Bi at the Σ9 symmetric tilt grain boundary with [1-10] tilt axis and (221) habit plane in fcc Al, Al substitutional site, 1.8 Å off the boundary plane, 1 solute/0.96 nm²; DFT (r2SCAN) (remark: this method missed its lab check); energy of the segregated solute minus that of the solute on a substitutional site in bulk Al -0.72 eV